DFT results

GaN (wurtzite), Mg content 16.7% and Ti content 16.7% of cation sites, fully relaxed Ga$_{32}$Mg$_8$Ti$_8$N$_{48}$ supercell, one special quasi-random structure
functional: DFT-r2SCAN
remark: not checked against measurements
lattice constant a: 3.235 Å
lattice constant c: 5.188 Å

GaN, layered hexagonal, buckling suppressed by constraint, cation-site dopants Li (12.5%) and Nb (12.5%), fully relaxed Ga$_{36}$Li$_6$Nb$_6$N$_{48}$ supercell, one special quasi-random structure
functional: DFT (LDA)
remark: not checked against measurements
lattice constant a: 3.324 Å
lattice constant c: 4.611 Å